Compound  Theory  Remark  E_a along the proposed path (from the adsorbed reactant) [eV]
reaction Hf(HN(CH3)2)(N(CH3)2)2(NH2)* → Hf(N(CH3)2)2(NH2)* + HN(CH3)2* on Hf/N-terminated HfN(100)  RPBE//rev-vdW-DF2  the barrier may be far too high, as the top wasn't joined to the reactant; no saddle, as the path falls straight to the products  0.42